Compound, Case, Functional, Remark, Result
aqueous-phase scission of the silicon–oxygen bond in SiF3-OSiH3 (a molecular model for SiO2) by H2SO4, "3 further explicit waters, etchant at 1 mol/L, its parts already together, associative path", LC-ωPBE-D3(BJ)/SMD//B3LYP-D4, this method missed its lab check, "Gibbs free energy of the first transition state (Si-O bond formation) relative to the separated reactants at 25 °C 41.6 kJ mol⁻¹; ΔG for forming the first intermediate, an adduct, from the separate reactants at 25 °C 37.0 kJ mol⁻¹"
Ge-Ge bond-breaking step in germanium etching by aqueous F⁻ (cluster model GeH2(GeH3)-GeH3), "2 further explicit waters, etchant at 1 mol/L, direct path with no adduct", LC-ωPBE-D3(BJ)/SMD//B3LYP-D4, "this method missed its lab check; no saddle was found, so a constrained structure stands in for it; in ωB97M-V/SMD it lies below a neighboring minimum, so is no barrier from that side", "G_rel of the first TS (Ge-F forming, Ge-Ge breaking) at 25 °C, referenced to the free reactants 141.1 kJ mol⁻¹"
wet-etch step in which HF and H3O⁺ in water jointly break the In-O bond of the In2O3 cluster model InCl2(H2O)-OIn(OH)2(H2O), "3 further explicit waters, etchant at 1 mol/L, its parts already together, a path on which the metal first binds the new group", PBE0-D3(BJ)/SMD//B3LYP-D4, "this method missed its lab check; includes the metal's uptake of water; the metal may hold too few waters; forms with a further bridge, which can be much lower, were left out", "Gibbs free energy of the first transition state (In-F bond formation) relative to the separated reactants at 25 °C -74.6 kJ mol⁻¹; Gibbs free energy of the intermediate (bond intact, new non-water ligand on the metal) relative to the separated reactants at 25 °C -100.2 kJ mol⁻¹; free energy of the second transition state (In–O bond breaking) relative to the isolated reactants at 25 °C -63.4 kJ mol⁻¹; ΔG(separated reactants → product complex) at 25 °C -75.8 kJ mol⁻¹"
the aqueous cleavage of the Ge-Si bond of Ge(SiH3)(OH)2-SiH3 (a cluster model of SiGe) by HF2⁻, "6 further explicit waters, etchant at 1 mol/L, associative path", r²SCAN-D4/SMD//B3LYP-D4, "this method missed its lab check; no saddle was found, so a constrained structure stands in for it", Gibbs free energy of the first transition state (Ge-F bond formation) relative to the separated reactants at 25 °C 61.9 kJ mol⁻¹